According to GGA-PBEsol, trigonal CoAgCu2Al6 (#156) (-1.6% strain applied along the [0001] axis) has a density of states within about 0.2 eV of the Fermi energy of 0.197 states/eV per atom and an applied uniaxial stress (σ > 0 for tension) of -4.348 GPa.
At the r²SCAN level, hexagonal RhCu (#187) shows a density of states within about 0.2 eV of the Fermi energy of 0.987 states/eV per atom, an average v_F of 3.807 10⁵ m/s, a spin polarization ratio near the Fermi energy of -47.23 % and a max. atomic spin moment m_s of 0.580 μ_B.
According to r²SCAN, orthorhombic HfVSe4 (#65) has a density of states within about 0.2 eV of the Fermi energy of 0.428 states/eV per atom, a spin polarization ratio near the Fermi energy of 73.72 % and a max. atomic spin moment m_s of 1.643 μ_B.
At the r²SCAN level, rhombohedral TiTaC2 (#166) shows a density of states within about 0.2 eV of the Fermi energy of 0.277 states/eV per atom and an average v_F of 7.249 10⁵ m/s.